Computed values

| Compound | Symmetry | Functional | Real permittivity ε′ at 633 nm | Imaginary part of the dielectric function at 633 nm |
|---|---|---|---|---|
| Ba₂Au₃Ge (barium gold germanide) | Pmm2 | r2SCAN | -4.8 | 15 |
| PaFe₃B (protactinium iron boride) | Pm-3m | r2SCAN | 15 | 25 |
| intermetallic HfNi₄Al₈ | I4/mmm | r2SCAN | -2.0 | 19 |
| Hf₄CuSi (hafnium copper silicide) | P4/mcc | r2SCAN | 0.35 | 19 |
| In₂CrCl₄ (indium chromium chloride) | I4/mmm | r2SCAN+U+rVV10 | 4.4 | 0.51 |
| Y4ScCu5 | P4/mmm | r2SCAN | -2.9 | 5.9 |
| intermetallic SrAuZn₁₁ | C2/m | r2SCAN | -17 | 26 |
| Ta₄NiB (tantalum nickel boride) | P4/mcc | r2SCAN | -1.1 | 23 |